Simulation summary

crystal  system  method  remark  isotropic part of the ⁷⁵As hyperfine interaction [MHz]  axial hyperfine interaction parameter b for ⁷⁵As (where A∥ = a + 2b) [MHz]
As1 Ga1  point defect Na_Ga, charge -1, spin 1/2, about C3v symmetry, nucleus: As with 4 Ga at 2.45 to 2.46 Å, 3.59 Å from the atom with the most spin, mean of 3 alike  DFT-HSE06  the isotropic part lacks core polarization; in a test radical the isotropic part was over 25% off the all-electron value  32.5  18.9